DFT results

crystal  space group  system  theory  EA [eV]
silver cadmium gallium sulfide AgCd2GaS4  I-42m, tetragonal  (1 0 0) surface plane, 11.5 Å thick layer  r²SCAN  4.9